At the r²SCAN+rVV10 level, the reaction Si-O + NH3 → Si-NH2 + H-O of one molecule with one Si-O bond in borosilicate glass with a 4:15 molar ratio of boron to silicon (model composition Si30B8O72) (product structure from scission of a representative 1.61 Å bond in a 153° Si–O–Si bridge, target Si originally bound to 4 O, departing O to 2 Si) (remark: the glass is a bond-switching model) shows a distance from the attacked Si to the leaving O of 3.17 Å, a distance from the attacked Si to the molecule's N of 1.71 Å, a distance from the molecule's N to the transferred H of 1.59 Å and a distance from the leaving O to the transferred H of 1.00 Å.
According to r²SCAN ΔSCF on r²SCAN+rVV10 geometries, a C atom (in C16H40N4Ta, which has no bond to the surface; bonded to N and 3 C) of reacted Ta(NtBu)(NEt2)3 (turned into C16H40N4Ta (with H from the slab, with no bond to the surface)) on Ru(0001)-(1×1)-H with H in all fcc hollows (surface concentration Γ = 0.63 nm⁻²) (remark: not checked against measurements; other products may be lower; the hole is probably overscreened in this small cell; a charge-transfer final state, so the main line may lie higher) has a core-level C 1s binding-energy shift (relative to C bonded to N and 3 C in gaseous Ta(NtBu)(NEt2)3, after adding the adsorbate-free surface's work function) of 1.77 eV and a final-state (screening) part of the C 1s shift (relative to C bonded to N and 3 C in gaseous Ta(NtBu)(NEt2)3, after adding the adsorbate-free surface's work function) of -0.41 eV.
According to HSE, B on Si's site next to P on Si's site in α-quartz SiO2 in P3221 (net spin 1 μB at charge -1 and 0 μB at charge -2, in a metastable form at charge -2) (remark: one charge is never the lowest (negative U); the pair isn't bound at some charges; such barriers missed their lab check, and real ones can be far lower) has a classical capture barrier from the configuration-coordinate curves (electron capture at charge -1) of 0.10 eV, a Marcus capture barrier (electron capture at charge -1) of 0.07 eV and a Marcus capture barrier (hole capture at charge -2) of 1.85 eV.
At the r²SCAN on HSE06 geometries level, Cu(Ge) in Ge (germanium) (at the measured lattice, charge -1, spin 1, about C3v symmetry, nucleus: Ge with 1 Cu at 2.31 Å and 3 Ge at 2.45 Å, 2.31 Å from the atom with the most spin) (remark: the ground state is unsure; probably depends on the cell's size; sensitive to the k-mesh) shows a net spin on the atom (in its Voronoi cell) of 0.005 electrons.
At the r²SCAN level, ZnO (P63mc) with Mo on 6.25% of the Zn sites (2.6×10²¹ cm⁻³) (periodic array of neutral dopants, at the undoped r2SCAN lattice, site symmetry m, no spin-orbit coupling) (remark: not checked against measurements; another form is close in energy, and other methods may prefer it) shows a mean energy of the second-lowest majority-spin Mo d level in the conduction band (above the valence band edge) of 2.22 eV, a bottom of the second-lowest majority-spin Mo d level in the conduction band (above the valence band edge) of 1.79 eV, a top of the second-lowest majority-spin Mo d level in the conduction band (above the valence band edge) of 2.66 eV, a filling of the second-lowest majority-spin Mo d level in the conduction band of 100 % and a share on Mo of the second-lowest majority-spin Mo d level in the conduction band of 61 %.
According to r²SCAN+rVV10, the etch step (*Si)(*SiH)2Si• + XeF2(g) → (*Si)(*SiH)2SiF + XeF(g) (the dangling bond taking F from XeF2) on Si(110) surface with each topmost Si atom bonded to one H atom (in-plane cell area of 1.25 nm²) (remark: so low a frequency is only rough) has a lower bound on the transition state's imaginary frequency of 119 cm-1.
At the LAK on r²SCAN geometries level, a Ga atom (bonded to 4 O; 3.62 Å from the defect) at an O vacancy (charge +2; the missing O was bonded to 2 Ga and 1 Zn; nearest metals Zn at 1.7 Å, Ga at 2.2 Å, Ga at 2.6 Å, Ga at 3.1 Å and Zn at 3.1 Å) in amorphous Ga-Zn oxide (Ga:Zn = 2:1) (remark: such values missed their lab check; a learned potential made the glass; includes a lasting rearrangement of the glass) shows a quadrupole coupling C_Q of ⁷¹Ga of -23.3 MHz.
At the HSE06 on r²SCAN+rVV10 geometries level, magnesium substituted on the hafnium site at the 180° domain wall on (100) in ferroelectric Pca2_1 Hf0.5Zr0.5O2 (tetragonal pattern reversed, polar layers in register, cation planes alternating along c, charge -2, defect at (0, 0, 0) in the non-polar parent cell, one defect per 51 Å² of wall) (remark: not checked against measurements; the wall slides freely from some places; uncorrected for its images' field, which can attract the wall) shows a binding energy to the wall (positive if they attract) of 0.279 eV.
At the DD-r²SCAN level, Ca(In) in bixbyite indium oxide (6-fold O-coordinated In site, mean distance 2.18 Å, total magnetic moment 2 μB for q = +1 and 1 μB for q = 0) (remark: the same atoms are lower as another defect; such values missed their lab check) shows a vertical emission energy if radiative (electron capture at charge +1) of 1.29 eV.
At the HSE06 on r²SCAN geometries level, an O atom (bonded to 4 In; 2.91 Å from the defect) at an O vacancy holding one H (charge +1; as H on metal; the missing O was bonded to 3 In; nearest metals In at 1.9 Å, In at 2.0 Å, In at 2.1 Å, In at 3.6 Å and In at 3.7 Å) in a-InZnO (In:Zn = 5:1) (remark: such values missed their lab check; a learned potential made the glass; the sign means little, as η is near 1) shows a quadrupole coupling C_Q of ¹⁷O of -3.11 MHz.
According to r²SCAN+rVV10, a lone Re atom on a free-standing graphene sheet with a 555777-type double vacancy (transition-state structure for through-plane migration across the sheet) has a distance from the sheet's mid-plane of 0.16 Å, a Bader charge of Re of 1.47 e, a Hirshfeld moment of Re of 1.23 μB, a net spin moment of 1 μB, a shortest Re-C distance of 1.91 Å and a deformation energy of the sheet of 8.95 eV.
At the PBEsol ΔSCF on r²SCAN+rVV10 geometries level, a surface Hf atom (bonded to 5 F and 2 O, and to Cl of the adsorbate; 1.0 Å below the adsorbate-free surface's top heavy atom) beside intact adsorbed TaCl5 on fluorinated monoclinic HfO2(-111), with 18.3 F per nm² (coverage 0.76 per nm²) (remark: its lab check passed, but had no case like this; the surface is metastable, as it has a lower form; partly dissociated, with a bond stretched by over 18%; a bond of the surface opens; less sure, as electrons probably drifted into a level that the hole pulls down; less sure for a transition metal in a compound) shows a core-level Hf 4f7/2 binding-energy shift (relative to the substrate's own line) of 1.80 eV.
According to harmonic transition-state theory on r²SCAN+rVV10//rev-vdW-DF2, the reaction Ti(CH2)(CH3)Cp2* → Ti(CH3)Cp2* + CH2* on Si-terminated C49-TiSi2(021) (axes a < c < b) (remark: the same calculation in rev-vdW-DF2 missed its lab check on barriers) has a log10 of the forward rate constant in s⁻¹ (200 °C) of 3.3, a log10 of the forward rate constant in s⁻¹ (300 °C) of 4.9, a log10 of the forward rate constant in s⁻¹ (400 °C) of 6.0 and a log10 of the backward rate constant in s⁻¹ (300 °C, per site at unit coverages) of 5.2.
According to HSE06-D3(BJ)//r²SCAN+rVV10, the etch step *ZnF + HF(g) → *ZnF-F + H (on 1 S) (HF splitting its H-F bond; once the site has reacted with 1 HF) on sphalerite-type ZnS(110), clean surface (cell area 1.22 nm²) (remark: not checked against measurements) has an adsorption energy before reaction (negative if bound) of -1.17 eV and a reaction energy (from the separated reactants to the product) of -0.20 eV.
At the r²SCAN level, interstitially incorporated V in amorphous TaC (relaxed from the largest voids, site-averaged) (remark: a learned potential made the glass) shows a Bader charge of V (at the easiest hop's saddle) of 1.10 e, a Bader volume of V (at the easiest hop's saddle) of 10.5 Å³, a magnetic moment of V (at the easiest hop's saddle) of 0.5 μB and a distance from V to its nearest atom (at the easiest hop's saddle) of 1.99 Å.
According to DD-r²SCAN, C(La) in hexagonal lanthanum oxide (total magnetization (μB): 0 for q = +1, 1 for q = 0) (remark: one charge is never the lowest (negative U)) has a transition level above valence band (+1/0) of 5.20 eV and a transition level below conduction band (+1/0) of 0.83 eV.